First-principles data

1. RhMnZrGe in F-43m, No. 216, on the lattice of TiMnRhGe: PBEsol B0 322 GPa
2. NiIrP in P4/nmm, No. 129: MACE-MPA-0 (machine-learned potential) lowest zone-centre optic mode frequency (negative when imaginary) 41.29 cm-1
3. Ta2TiSe4 in C2/m, No. 12: HSE06 theoretical band gap 0.00 eV
4. Co7Rh in Fm-3m, No. 225: PET-OMat-S (machine-learned potential) polycrystalline P-wave velocity 5.499 km/s, aggregate shear-wave velocity VS 3.084 km/s, θD from the mean sound velocity 453.8 K